First-principles data

Compound, Symmetry, Case, Functional, Remark, Result
gas-phase dissociation BMe(NEtMe) → BMe + NEtMe, -, -, ωB97M-V//ωB97X-D3(BJ), not checked against measurements, bond cleavage energy at 0 K 3.98 eV
amorphous Si3N4 with 4.3 NH2 and 4.3 NH per 100 Å² of surface, -, "MoO2Cl2 adsorbed on a full inhibitor layer of phenol (bound by phenol → C6H5O* + H*; 1.7 per nm²), less one molecule per cell,, 1.16 nm² cell", transition-state theory on rev-vdW-DF2//r2SCAN+rVV10, not checked against measurements; one patch of a glass that a learned potential made; the slab has a lower form; with estimated vibrations, "Arrhenius Ea for molecular desorption at 400 °C 1.22 eV; lg(k_des/s⁻¹), molecular desorption, T = 250 °C 6.9; lg(k_des/s⁻¹), molecular desorption, T = 400 °C 9.5; lg(k_des/s⁻¹), molecular desorption, T = 550 °C 11.2"
wurtzite GaN with 8.33% Zn and 8.33% Hf on the cation sublattice, -, "(0001) film at 0% biaxial strain, one quasi-random Ga40Zn4Hf4N48 cell", r2SCAN+rVV10, -, effective coordination number of N 4.0; average bond length of N 1.961 Å
gaseous GeFI2⁺, -, "singlet, cation of: fluorodiiodogermyl radical", ωB97X-D3(BJ), -, zero-point vibrational energy 0.111 eV
an isolated pair of neutral He and Hf atoms, -, "lowest electronic state found, relative to the separate atoms", scalar-relativistic MP2, "not checked against measurements; lacks spin-orbit coupling, which matters here", V(r = 2 Å) 0.546 eV; V(r = 2.2 Å) 0.416 eV; V(r = 2.4 Å) 0.331 eV; V(r = 2.6 Å) 0.264 eV; V(r = 2.8 Å) 0.189 eV; V(r = 3 Å) 0.119 eV
zinc blende silicon carbide, -, "point defect Pb_{Si}, with the pure elements as reservoirs", r2SCAN with HSE06 band edges, not converged with the cell's size; not checked against measurements, formation energy with the Fermi level at midgap 4.94 eV; ground-state defect charge for EF − EV = Eg/2 0.00 e
V_O defect in the interface region of a-Al2O3 on a-In3GaZn2O8, -, "0.4 Å into the amorphous Al2O3 from interface 1, total charge 0, reaction: the O vacancy + H2 → 2 H on its cations", HSE06, one path at one site in one model; may include a change elsewhere in the stack; not checked against measurements, relative energy of the final state (zero: separated neutral site and H2 gas molecule) -0.62 eV
the gas-phase dissociative ionization e⁻ + OSiMe3 → SiMe3⁺ + O + 2 e⁻, -, parent molecule: trimethylsiloxyl radical, PBE0-D3(BJ)//ωB97X-D3(BJ), not checked against measurements, thermodynamic threshold energy at 0 K 11.07 eV
perovskite SrTiO3 with 7 Sn for Ti in 8 formula units, -, "one quasi-random cell, stress-free", LDA, not checked against measurements, formation energy relative to 0.125 perovskite SrTiO3 + 0.875 perovskite SrSnO3 21.1 meV per formula unit
SiI2N(C(CH3)(NCH(CH3)2))(CH(CH3)2) adsorbed on Ni-terminated δ-Ni2Si(100) (axes b < a < c), -, -, rev-vdW-DF2, this method missed its lab check, "formation energy with respect to gaseous CH4, NH3, SiH4, HI and H2 2.10 eV"
titanium disilicide, Fddd, "freestanding nanowire (growth direction [001], diameter 1 nm), with a the shortest axis and c the longest, 48 atoms per repeat, as Ti16Si32", PBEsol on rescaled r2SCAN geometries, this method missed its lab check on elements' work functions; partly reconstructed from the ideal cut, Φ 4.17 eV
InGaZnO4 with an amorphous structure, -, "O atom (bonded to 2 In and 1 Ga; 3.04 Å from the defect) at interstitial H (charge +1; as a hydroxyl; nearest metals In at 2.6 Å, Ga at 2.7 Å, Zn at 2.7 Å, Zn at 2.8 Å and Ga at 3.0 Å)", r²SCAN, "not checked against measurements; a learned potential made the glass; without the cell's charged background, about 0.2 eV higher per unit of positive charge; with the core hole its sign may differ", initial-state O 1s core-level binding energy shift relative to the O average in the defect-free film 0.04 eV; initial-state O 1s core-level binding energy shift relative to the same atom in the defect-free structure 0.03 eV
surface reaction Mo(CH2CHCH2)* + O* ⟶ Mo(CH2CCH2)* + OH* on the Mo(111) slab, -, -, r2SCAN+rVV10//rev-vdW-DF2, this method puts whole depositions too far uphill, energy of reaction with all species adsorbed separately 0.52 eV
a-HfO2 with an OH site density of 6.7 sites/nm², -, "reaction C3H9OSi* + H* → C3H10OSi at a full inhibitor layer of methoxytrimethylsilane (bound by SiMe3(OMe) + H* → SiC3H9* + CH4O; 2.5 per nm²), 1.19 nm² cell", r2SCAN+rVV10, one patch of a glass that a learned potential made, dTS(H–O) of the bond formed in the reaction 1.11 Å; dTS(O–H) of the bond cleaved in the reaction 1.35 Å; dTS(O–Hf) of the bond cleaved in the reaction 2.19 Å; TS imaginary frequency (lower bound) 368 cm⁻¹; zero-point energy (ZPE) correction to the activation barrier -0.09 eV
diffusion of the interstitial H along the Σ5 (310)[001] symmetric tilt grain boundary in rock-salt TiN, -, -, RPBE, not checked against measurements, segregation energy of the defect from the TiN lattice interior (negative = trapped at the boundary) -2.32 eV
substrate-free 1L-InSe with one adsorbed N atom, -, -, HSE06, "the same atoms are lower as another defect; such sites, shapes and spins missed their lab check", "net spin magnetic moment (q = +1) 2 μB; nearest-neighbour N–Se distance in charge state +1 1.71 Å; N Bader charge, charge state +1 -0.90 e; net spin magnetic moment (q = 0) 1 μB; nearest-neighbour N–Se distance in charge state 0 1.79 Å; height of nitrogen above the surface atomic plane of the 2D layer (charge state 0) 0.52 Å"
Re on Mo's site in free-standing monolayer MoSSe (Janus 2H), -, -, HSE06, such values missed their lab check, (1+/0) CTL above the VBM 1.42 eV; (1+/0) CTL below the CBM 0.69 eV; CTL (+1/0) w.r.t. vacuum -4.65 eV; (0/1-) CTL above the VBM 2.21 eV; (0/1-) CTL below the CBM -0.10 eV; CTL (0/-1) w.r.t. vacuum -3.86 eV
rutile TiO2 with 1 Ti replaced by Mg and 1 oxygen vacancy in a supercell of 8 formula units, -, "lowest arrangement found, (001) film at 0% biaxial strain, space group Cm, the ideal rutile cell's axes a ≤ b", LDA, not checked against measurements; undoped rutile TiO2 comes out much too soft; includes local shifts around the defects, avg. Ti polar shift ∥ a 0.004 Å; avg. Ti polar shift ∥ b 0.004 Å; average polar displacement of Ti along c 0.094 Å
rutile polymorph of TiO2, -, "(111) film strained 50% of the way to the lattice of WO2, space group C2/c", r2SCAN+rVV10, not checked against measurements, calculated E_gap 2.3 eV
Br2 adsorbed on bare Cu(111), -, "coverage 1.14 per nm², reacted: split into 2 × Br (on Cu), 1 Br-Br bond opened", r2SCAN+rVV10, -, shortest adsorbate–surface Br–Cu distance 2.48 Å
gaseous IrF2(NH2), -, name: amidodifluoroiridium, binary-encounter-Bethe (BEB) theory on Hartree-Fock orbitals with an ωB97M-V threshold, not checked against measurements; Hartree-Fock's electronic state may differ from DFT's, peak electron-impact total ionization cross section (TICS) 9.44 Å²; electron energy at which the ionization cross section peaks 95 eV
the 180° domain wall on (21-30) in wurtzite Al0.333Ga0.667N, -, "an IDB* with a kink every 2½ cells, whose step moves those kinks, one random arrangement of 216 sites", r2SCAN on r2SCAN+rVV10 geometries, not checked against measurements, domain-wall energy 354 mJ/m²
Sc2Ir, Fd-3m, r2SCAN structure, r2SCAN + Boltzmann transport with a constant relaxation time, this method missed its lab check on Hall coefficients for a constant mean free path, low-field ordinary Hall constant at 295 K (positive if hole-like) -10.3 ×10⁻¹⁰ m³/C
amorphous 5:1:3 indium-gallium-zinc oxide, -, "O atom (bonded to 3 In and 1 Zn at 2.07 to 2.21 Å), defect-free, quenched sample 2", r2SCAN with semicore states, such values missed their lab check; a learned potential made the glass, C_Q(¹⁷O) -2.63 MHz
"W (110), bare", -, "reaction AcOH → C2H3O2* + H* (by C-H scission; AcOH = acetic acid), 1.13 nm² cell, gas at 10 Pa", transition-state theory on rev-vdW-DF2//r2SCAN+rVV10, this method missed its lab check on sticking probabilities; assumes that the H is carried off; the adsorbed molecule has a nearly broken bond, "log10 of the site-normalised net rate (s⁻¹) at 150 °C, parallel reactions not considered 4.0; log10 of the site-normalised net rate (s⁻¹) at 250 °C, parallel reactions not considered 4.5; log10 of the site-normalised net rate (s⁻¹) at 350 °C, parallel reactions not considered 4.4; log10 of the site-normalised net rate (s⁻¹) at 450 °C, parallel reactions not considered 4.4"
gaseous Ta(tBu-amd)2(NtBu)F, -, "from the crystal with space group P21/c, 4 formula units per primitive cell, an ordered model of a disordered crystal", rev-vdW-DF2, -, dipole moment magnitude 2.86 D; mean distance between bonded tantalum and fluorine atoms 1.934 Å; mean distance between bonded tantalum and nitrogen atoms 2.150 Å
zirconium, P63/mmc, point defect Cu_{Zr}, r²SCAN, not checked against measurements, heat of solution of Cu from bulk copper 0.57 eV
pair of neutral Sc and Tc atoms in vacuum, -, "lowest electronic state found, head-on collision, by centre-of-mass energy", scalar-relativistic MP2, not checked against measurements, minimum approach distance at an energy of 100 eV 1.003 Å; minimum approach distance at an energy of 300 eV 0.800 Å; minimum approach distance at an energy of 1000 eV 0.579 Å
amorphous SiO2 on an amorphous InGaZnO4 substrate (structural model 2), -, Si atom (bonded to 4 O at 1.61 to 1.62 Å; 6.1 Å into the amorphous SiO2 from the interface) in a stack, HSE06, one small model of the interface, "silicon partial atomic charge (IAO scheme, ground state) 1.85 e"
H-covered Si(111) with one adatom bound to each topmost Si, -, "etch step (*Si)3SiH + I(g) → (*Si)3Si• + HI(g) (I• taking H), 1.15 nm² cell", rev-vdW-DF2//r2SCAN+rVV10, r2SCAN+rVV10 missed its lab check on barriers; semilocal DFT tends to lower or remove radicals' barriers; the saddle may be that of another motion, "E(TS) − E(adsorbed reactants) 0.43 eV; overall energy barrier (largest increase from any state to a subsequent one, including desorption) 0.63 eV"
gas-phase reaction MoOCl4 + Si(OCH3)(OSiH3)3 → MoO(OSi(OSiH3)3)Cl3 + CH3Cl, -, second reactant: a molecular model of a methoxy group; surface modeled: silica, ωB97X-D3(BJ), -, activation entropy ΔS‡ at 298 K and 1 bar for the singlet pathway from isolated reactants -216.0 J/(mol K); zero-point energy correction to the activation enthalpy from separated reactants (singlet pathway) -2.4 kJ mol⁻¹
c-indium(III) oxide, -, "point defect Ni_{In}, in its lowest form at each charge", HSE06, the supercell may bias an open shell's anisotropy; not checked against measurements, "ΔE_form at ε_vol = -1.5% (hydrostatic), q = -1, EF at VBM -79 meV; ΔE_form at ε_vol = +1.5% (hydrostatic), q = -1, EF at VBM 71 meV; change in defect formation energy at -2% biaxial strain in the (001) plane, most favorable orientation, charge state -1, Fermi level at the VBM -152 meV; change in defect formation energy at +2% biaxial strain in the (001) plane, most favorable orientation, charge state -1, Fermi level at the VBM 59 meV; E_form(ε = -1%) − E_form(ε = 0), uniaxial σ ∥ [110], q = -1, EF = EV, lowest-energy orientation -28 meV; E_form(ε = +1%) − E_form(ε = 0), uniaxial σ ∥ [110], q = -1, EF = EV, lowest-energy orientation 10 meV"